Computed values

r2SCAN gives an O atom (bonded to 1 In, 1 Ga and 1 Zn; 2.82 Å from the defect) at an O vacancy holding two H (charge 0; as two H on metals; the missing O was bonded to 1 In, 1 Ga and 1 Zn; nearest metals Zn at 2.6 Å, In at 2.6 Å, Ga at 2.7 Å, Zn at 2.9 Å and Zn at 3.2 Å) in low-density a-InGaZnO4 model with ρ = 5.53 g·cm⁻³ (remark: not checked against measurements; a learned potential made the glass; with the core hole its sign may differ) an initial-state O 1s binding energy relative to the average for oxygen in the defect-free film of -0.54 eV and an O 1s BE shift (initial state only, same atom, defective minus pristine) of -0.53 eV.